Calculated properties

We ran PBEsol+DMFT on CFe₂Ga₂Y (space group P4/mmm) and found that its largest persistent d-electron local moment in the paramagnet is 0.458 μB and its largest instantaneous d-shell magnetic moment is 1.789 μB.
When Ta substituting for Zr in ZrMoS2Te2 (space group Cm) (25% Ta) is calculated with PBEsol+DMFT, the largest persistent d-electron local moment in the paramagnet is 0.294 μB and the largest instantaneous d-shell magnetic moment is 1.807 μB.
We ran PBEsol+DMFT on Ni substituting for Cr in PdCr2Te4 (space group I41/amd) (1 in 8) and found that its largest persistent d-electron local moment in the paramagnet is 3.241 μB and its largest instantaneous d-shell magnetic moment is 3.479 μB.
We ran PBEsol+DMFT on an AgRh₂Zr₂(100) slab (space group P4/mbm) (3.7 Å slab) and found that its largest persistent d-electron local moment in the paramagnet is 0.059 μB, its largest instantaneous d-shell magnetic moment is 1.248 μB and its effective mass enhancement is 1.036.
When a CoNi₂(001) slab (space group Immm) (3.7 Å slab) is calculated with PBEsol+DMFT, the largest persistent d-electron local moment in the paramagnet is 1.282 μB, the largest instantaneous d-shell magnetic moment is 1.737 μB and the effective mass enhancement is 3.631.
We ran PBEsol+DMFT on a neutral Oᵢ center in barium iron tantalate (Ba₂FeTaO₆) (space group P4/mmm) (supercell of 30 atoms) (remark: not the ground state) and found that its largest persistent d-electron local moment in the paramagnet is 4.681 μB and its largest instantaneous d-shell magnetic moment is 4.710 μB.
When a Co₂Fe₃Ni₇(001) slab (space group C2) (6.0 Å slab) is calculated with PBEsol+DMFT, the largest persistent d-electron local moment in the paramagnet is 2.615 μB and the largest instantaneous d-shell magnetic moment is 2.801 μB.
When MnGaGe (space group P4/nmm) is calculated with PBEsol+DMFT, the largest persistent d-electron local moment in the paramagnet is 2.447 μB and the largest instantaneous d-shell magnetic moment is 2.926 μB.